Simulation summary

Q: What does ωB97M-V//ωB97X-D3(BJ) give for gaseous NbCl3(NHtBu) (name: (tert-butylamido)trichloroniobium) (remark: not checked against measurements)?
A: The adiabatic ionization energy is 7.14 eV.

Task: estimate the RPBE//rev-vdW-DF2 result for the reaction RhF6(g) + 3/2 Al(CH3)3(g) → Rh(s) + 3/4 Al(CH3)2F(g) + 3/4 AlF3(g) + 3 CH3F(g) (remark: this method missed its lab check, putting depositions too far uphill).
Answer: electronic reaction energy -9.49 eV, reaction free energy with each gas at 1 bar (200 °C) -10.59 eV, reaction free energy with each gas at 1 bar (300 °C) -10.84 eV and reaction free energy with each gas at 1 bar (400 °C) -11.07 eV

Task: estimate the r²SCAN ΔSCF on r²SCAN+rVV10 geometries result for a Si atom (in SiH3; bonded to 3 H, and to O of the surface) of the adsorbed product of the step O-H* + SiH3(NiPr2) → O-SiH3* + HNiPr2 on 4H-SiC(0001), with one OH on each top Si atom (coverage 1.02 per nm²) (remark: not checked against measurements; an idealized termination; the product may have lower forms).
Answer: core-level Si 2p3/2 binding-energy shift (relative to Si bonded to 3 H and N in gaseous SiH3(NiPr2)) -0.11 eV, initial-state part of the Si 2p3/2 shift (relative to Si bonded to 3 H and N in gaseous SiH3(NiPr2)) 0.83 eV and final-state (screening) part of the Si 2p3/2 shift (relative to Si bonded to 3 H and N in gaseous SiH3(NiPr2)) -0.94 eV

Task: estimate the r²SCAN+rVV10 result for the reaction N-H* + TiF4 → N-TiF3* + HF (first ligand exchange) on TiN(111), with a full layer of NH in the places of the next N (0.93 nm² cell) (remark: the saddle covers only a later part of the step).
Answer: Bader charge of the reacting Ti atom at the transition state 2.30 e and Bader charge of the reacting F atom at the transition state -0.77 e

Task: estimate the r2SCAN meta-GGA result for an O atom (bonded to 1 In and 2 Ga; 3.62 Å from the defect) at an O vacancy with one H 3.3 Å away (charge -1; as H on metal; the missing O was bonded to 1 In and 2 Ga; the metals nearest to the vacant site are In at 1.5 Å, Ga at 1.7 Å, Ga at 2.7 Å, Ga at 3.5 Å and In at 3.7 Å) in non-crystalline In-Ga oxide of metal composition In:Ga = 1:1 (remark: not checked against measurements; a learned potential made the glass; metals trap two of the electrons, and in HSE06 such forms are almost never as stable as charge +1; without the cell's charged background, about 0.2 eV higher per unit of positive charge; with the core hole its sign may differ).
Answer: initial-state O 1s binding-energy shift (relative to its element's mean in the defect-free film) 0.31 eV and initial-state O 1s binding-energy shift (relative to the same atom without the defect) -0.11 eV

Q: What does r2SCAN meta-GGA give for an In atom (bonded to 4 O and 1 H; to 5 O without the defect; 1.79 Å from the defect) at an O vacancy holding one H (charge +1; as H on metal; the missing O was bonded to 2 In and 2 Zn; nearest metals Zn at 1.5 Å, In at 2.2 Å, In at 2.3 Å, Zn at 2.3 Å and Zn at 3.4 Å) in non-crystalline In–Ga–Zn oxide with [In]:[Ga]:[Zn] = 3:1:1 (remark: such values missed their lab check, which had only other elements; a learned potential made the glass)?
A: The quadrupole coupling C_Q of ¹¹⁵In is -320 MHz and the field-gradient asymmetry η is 0.73.

Q: What does r²SCAN ΔSCF on r²SCAN+rVV10 geometries give for a C atom (bonded to O and 2 C; one of 2 alike) of intact adsorbed hexafluoroacetylacetone (enol) on wurtzite ZnO(10-10) bearing 11.9 F per nm² after fluorination (θ = 0.75 nm⁻²) (remark: its lab check passed, but had no case like this; the surface is metastable, as it has a lower form; at best metastable, as a reacted form is lower; a bond of the surface opens; less sure, as electrons probably drifted into a level that the hole pulls down)?
A: The core-level C 1s binding energy (from the vacuum level of the adsorbate-free surface, calibrated to one measured line) is 294.38 eV.

Task: estimate the DFT (PBEsol) result for (Ba, Ta) co-doped monoclinic ZrO₂ (P21/c) with 6.25% Ba and 12.5% Ta on the cation sites (zero pressure, one Zr₂₆Ta₄Ba₂O₆₄ SQS) (remark: not checked against measurements).
Answer: shortest edge of the pseudocubic cell 5.174 Å, middle edge of the pseudocubic cell 5.226 Å and longest edge of the pseudocubic cell 5.311 Å